First-principles data

compound  system  functional  remark  result
bare (111) face of copper  inhibitor layer of bis(dimethylamino)dimethylsilane (bound by SiMe2(NMe2)2 → SiC6H17N2* + ½ H2), supercell area of 1.48 nm²  RPBE//r²SCAN+rVV10  r2SCAN+rVV10 missed its lab check on layers' densities and losses; this layer may not form  reaction energy per additional molecule on increasing the coverage from 0 to 0.7 nm⁻² 2.12 eV; reaction energy per additional molecule on increasing the coverage from 0.7 to 1.3 nm⁻² 1.77 eV
bare m-HfO2(001) surface  ordered monolayer of the amine C8H19N (R-NH2 → RNH2*, R = octyl)  BEEF-vdW on rev-vdW-DF2 geometries  not checked against measurements; a small difference, which magnifies errors; at one density or more, includes a rearrangement of the surface  grafting energy per additional molecule between grafting densities of 2.53 and 3.79 nm⁻² (negative = favourable) -1.2 eV